Computed values

tetragonal Ni5Pd4 (space group I4/mmm); r²SCAN; magnetic moment 0.61 μB/atom